formula; space group; method; remark; result; measured
Li2EuGeS4; No. 121; r2SCAN; -; "band-gap shift per unit pressure -33.0 meV/GPa; calculated dE_g/d ln V 1.46 eV; calculated rate of change of the minimum vertical gap with the natural logarithm of volume 1.44 eV; d(log moment)/d(log volume) 0.02; modulus of hydrostatic compression 44.1 GPa"; -
BaLaCuO3; No. 63; r2SCAN; -; "band-gap shift per unit pressure 33.6 meV/GPa; calculated dE_g/d ln V -1.56 eV; calculated rate of change of the minimum vertical gap with the natural logarithm of volume -0.97 eV; modulus of hydrostatic compression 46.4 GPa"; -
Ba3Cr(BO3)3; No. 148; r²SCAN+U; -; "band-gap shift per unit pressure 28.3 meV/GPa; calculated dE_g/d ln V -2.64 eV; calculated rate of change of the minimum vertical gap with the natural logarithm of volume -2.40 eV; d(log moment)/d(log volume) 0.08; modulus of hydrostatic compression 93.2 GPa"; -
InGaSe3; No. 9; r²SCAN+rVV10; -; "band-gap shift per unit pressure 14.1 meV/GPa; calculated dE_g/d ln V -0.47 eV; calculated rate of change of the minimum vertical gap with the natural logarithm of volume -0.47 eV; modulus of hydrostatic compression 33.4 GPa"; -
Ga4GeS7; No. 7; r2SCAN; -; "band-gap shift per unit pressure 78.3 meV/GPa; calculated dE_g/d ln V -2.95 eV; calculated rate of change of the minimum vertical gap with the natural logarithm of volume -3.36 eV; modulus of hydrostatic compression 37.7 GPa"; -
NaAlSiO4; P213; r2SCAN; -; "band-gap shift per unit pressure 58.0 meV/GPa; calculated dE_g/d ln V -4.56 eV; calculated rate of change of the minimum vertical gap with the natural logarithm of volume -4.82 eV; modulus of hydrostatic compression 78.7 GPa"; NaAlSiO4 (calcium ferrite type, Pnma): bulk modulus = 185 GPa (polycrystal, third-order Birch-Murnaghan fit, K' refined, diamond anvil cell XRD)
FeOF; No. 14; r²SCAN+U; -; "band-gap shift per unit pressure -10.1 meV/GPa; calculated dE_g/d ln V 1.19 eV; d(log moment)/d(log volume) 0.02; modulus of hydrostatic compression 117 GPa"; -
Bi2SnS4; No. 12; r²SCAN+rVV10; -; "band-gap shift per unit pressure -39.0 meV/GPa; calculated dE_g/d ln V 1.54 eV; calculated rate of change of the minimum vertical gap with the natural logarithm of volume 3.13 eV; modulus of hydrostatic compression 39.6 GPa"; -
RbCoF4; No. 2; r²SCAN+U; -; "band-gap shift per unit pressure -14.9 meV/GPa; calculated dE_g/d ln V 0.34 eV; calculated rate of change of the minimum vertical gap with the natural logarithm of volume 0.24 eV; d(log moment)/d(log volume) 0.00; modulus of hydrostatic compression 22.9 GPa"; -
SrMnF6; No. 148; r²SCAN+U; -; "band-gap shift per unit pressure -29.5 meV/GPa; calculated dE_g/d ln V 0.48 eV; calculated rate of change of the minimum vertical gap with the natural logarithm of volume 0.13 eV; d(log moment)/d(log volume) 0.01; modulus of hydrostatic compression 16.1 GPa"; -
Ca3Ga2Si3O12; No. 230; r2SCAN; -; "band-gap shift per unit pressure 56.3 meV/GPa; calculated dE_g/d ln V -9.23 eV; calculated rate of change of the minimum vertical gap with the natural logarithm of volume -9.23 eV; modulus of hydrostatic compression 164 GPa"; -
C2H6O6S2Zn; Cc; r²SCAN+rVV10; -; "band-gap shift per unit pressure 15.8 meV/GPa; calculated dE_g/d ln V -0.28 eV; calculated rate of change of the minimum vertical gap with the natural logarithm of volume -0.31 eV; modulus of hydrostatic compression 18.0 GPa"; -
MnSbO4; No. 65; r²SCAN+U; -; "band-gap shift per unit pressure -32.9 meV/GPa; calculated dE_g/d ln V 4.64 eV; calculated rate of change of the minimum vertical gap with the natural logarithm of volume 4.82 eV; d(log moment)/d(log volume) 0.22; modulus of hydrostatic compression 141 GPa"; -
MgIrF6; No. 148; r2SCAN; -; "band-gap shift per unit pressure 5.6 meV/GPa; calculated dE_g/d ln V -0.16 eV; calculated rate of change of the minimum vertical gap with the natural logarithm of volume 0.28 eV; d(log moment)/d(log volume) 0.02; modulus of hydrostatic compression 28.6 GPa"; -
Au2InSbSe4; P1; r²SCAN+rVV10; -; "band-gap shift per unit pressure -252 meV/GPa; calculated dE_g/d ln V 5.39 eV; calculated rate of change of the minimum vertical gap with the natural logarithm of volume 4.61 eV; modulus of hydrostatic compression 21.4 GPa"; -
TlAsO3; R-3; r²SCAN+rVV10; -; "band-gap shift per unit pressure -466 meV/GPa; calculated dE_g/d ln V 9.08 eV; calculated rate of change of the minimum vertical gap with the natural logarithm of volume 3.56 eV; modulus of hydrostatic compression 19.5 GPa"; -
alpha-CsSO2F; -; r2SCAN; -; "band-gap shift per unit pressure -32.2 meV/GPa; calculated dE_g/d ln V 0.51 eV; calculated rate of change of the minimum vertical gap with the natural logarithm of volume 0.60 eV; modulus of hydrostatic compression 15.7 GPa"; -
C8H7NO4S; No. 2; r²SCAN+rVV10; -; "band-gap shift per unit pressure -114 meV/GPa; calculated dE_g/d ln V 1.51 eV; calculated rate of change of the minimum vertical gap with the natural logarithm of volume 1.39 eV; modulus of hydrostatic compression 13.3 GPa"; -
Mg14CdZnO16; P4/mmm; r2SCAN; -; "band-gap shift per unit pressure 33.7 meV/GPa; calculated dE_g/d ln V -5.59 eV; modulus of hydrostatic compression 166 GPa"; -
Li3SbS3; No. 33; r2SCAN; -; "band-gap shift per unit pressure -25.4 meV/GPa; calculated dE_g/d ln V 0.70 eV; calculated rate of change of the minimum vertical gap with the natural logarithm of volume 0.76 eV; modulus of hydrostatic compression 27.6 GPa"; -
ErAsTe; No. 62; r2SCAN; 4f levels left out; "band-gap shift per unit pressure -0.5 meV/GPa; calculated dE_g/d ln V 0.04 eV; calculated rate of change of the minimum vertical gap with the natural logarithm of volume -0.47 eV; modulus of hydrostatic compression 71.5 GPa"; -
BaAgZnF6; C2; r2SCAN; -; "band-gap shift per unit pressure -29.8 meV/GPa; calculated dE_g/d ln V 1.63 eV; calculated rate of change of the minimum vertical gap with the natural logarithm of volume 1.54 eV; d(log moment)/d(log volume) 0.05; modulus of hydrostatic compression 54.7 GPa"; -
BiCrWO6; No. 102; r²SCAN+U; -; "band-gap shift per unit pressure -9.1 meV/GPa; calculated dE_g/d ln V 1.65 eV; d(log moment)/d(log volume) 0.25; modulus of hydrostatic compression 181 GPa"; -
InBr; No. 63; r²SCAN+rVV10; -; "band-gap shift per unit pressure -250 meV/GPa; calculated dE_g/d ln V 5.31 eV; calculated rate of change of the minimum vertical gap with the natural logarithm of volume 3.82 eV; modulus of hydrostatic compression 21.2 GPa"; -